Calculated properties

* ZrGeSi$_2$O$_8$ (No. 10), under biaxial strain of -1% in the (100) plane: DFT (PBE) maximum first-shell Si–neighbour separation r$_{max}$ 1.844 Å, strain component in the direction normal to (100) 1.062 %
* Ir2PtNiSi4 (Pm), +1.2% uniaxial strain along [100]: DFT (PBE) maximum first-shell Si–neighbour separation r$_{max}$ 2.820 Å, average transverse strain -0.368 %
* Ni$_3$PdGeSi$_3$ (No. 6), uniaxial [010] strain of -1%: DFT (PBE) maximum first-shell Si–neighbour separation r$_{max}$ 2.661 Å, average transverse strain 0.416 %
* Cs2SiP2 (Ibam), -0.5% uniaxial strain along [010]: DFT (PBEsol) maximum first-shell Si–neighbour separation r$_{max}$ 2.280 Å, average transverse strain 0.107 %
* Ni$_4$GeSi$_3$ (No. 6), pressurized to 16 GPa: DFT (PBE) maximum first-shell Si–neighbour separation r$_{max}$ 2.652 Å, relative change in volume ΔV/V$_0$ -8.075 %
* NiPt$_2$IrSi$_4$ (No. 6), under biaxial strain of -0.75% in the (100) plane: DFT (PBE) maximum first-shell Si–neighbour separation r$_{max}$ 2.787 Å, strain component in the direction normal to (100) 0.636 %
* V$_2$ZrNbSi$_4$ (No. 25): r2SCAN meta-GGA maximum first-shell Si–neighbour separation r$_{max}$ 2.990 Å
* GeSi3O8 (Immm), +1.5% biaxial strain in the (010) plane: DFT (PBEsol) maximum first-shell Si–neighbour separation r$_{max}$ 1.902 Å, strain component in the direction normal to (010) -0.494 %
* MoTi$_3$Si$_8$ (No. 21): DFT (PBEsol) maximum first-shell Si–neighbour separation r$_{max}$ 3.190 Å
* TiGeSi (F222): DFT (PBE) maximum first-shell Si–neighbour separation r$_{max}$ 2.846 Å
* TiSi (Cmmm), +3% biaxial strain in the (001) plane: DFT-LDA maximum first-shell Si–neighbour separation r$_{max}$ 2.801 Å, strain component in the direction normal to (001) -2.515 %
* Co$_4$V$_3$TiSi$_4$ (No. 6), uniaxial [100] strain of -1.6%: DFT (PBEsol) maximum first-shell Si–neighbour separation r$_{max}$ 2.574 Å, average transverse strain 0.475 %
* TiZrSi$_2$ (No. 26), under biaxial strain of +2.4% in the (001) plane: DFT (PBEsol) maximum first-shell Si–neighbour separation r$_{max}$ 2.855 Å, strain component in the direction normal to (001) -1.946 %
* TiSiO$_4$ (titanium orthosilicate) (No. 30): DFT (PBE) maximum first-shell Si–neighbour separation r$_{max}$ 1.895 Å
* Hf2ZrSiO8 (Cm), at 7.5 GPa: DFT (PBE) maximum first-shell Si–neighbour separation r$_{max}$ 1.871 Å, relative change in volume ΔV/V$_0$ -9.358 %
* Si$_3$GeSn$_2$ (No. 44), uniaxial [010] strain of +1.5%: DFT (PBEsol) maximum first-shell Si–neighbour separation r$_{max}$ 2.578 Å, average transverse strain -0.410 %
* VSi (No. 38), uniaxial [001] strain of -0.5%: DFT (PBE) maximum first-shell Si–neighbour separation r$_{max}$ 2.999 Å
* Ti4Si3Ge (Pmmm), +2% biaxial strain in the (010) plane: DFT (PBEsol) maximum first-shell Si–neighbour separation r$_{max}$ 2.850 Å, strain component in the direction normal to (010) -2.675 %
* WMoGeSi3 (Amm2), +0.5% biaxial strain in the (100) plane: DFT (PBEsol) maximum first-shell Si–neighbour separation r$_{max}$ 2.717 Å, strain component in the direction normal to (100) -0.175 %
* Si$_3$C$_2$Ge (No. 44), under biaxial strain of -1% in the (001) plane: r2SCAN meta-GGA maximum first-shell Si–neighbour separation r$_{max}$ 1.932 Å, strain component in the direction normal to (001) 0.724 %
* Si$_4$GeC$_3$ (No. 8), uniaxial [010] strain of +0.75%: DFT (PBE) maximum first-shell Si–neighbour separation r$_{max}$ 2.116 Å, average transverse strain -0.177 %
* Ni$_2$PdPtSi$_4$ (No. 6), under biaxial strain of +1.6% in the (010) plane: DFT (PBEsol) maximum first-shell Si–neighbour separation r$_{max}$ 2.736 Å, strain component in the direction normal to (010) -2.096 %
* SiO$_2$ (silica) (No. 70), under biaxial strain of +0.5% in the (001) plane: DFT (PBEsol) maximum first-shell Si–neighbour separation r$_{max}$ 1.627 Å, strain component in the direction normal to (001) -0.589 %
* SnSi5Ge6 (Pm), -1.6% uniaxial strain along [100]: r2SCAN meta-GGA maximum first-shell Si–neighbour separation r$_{max}$ 2.436 Å, average transverse strain 0.318 %